Computed values

[r²SCAN] PbNdMgTaO6 (space group R3): bulk modulus B_0 = 123 GPa
[PBEsol] Sc3V7C8 (space group I4/m), (100) surface: surface energy σ = 2.44 J m⁻²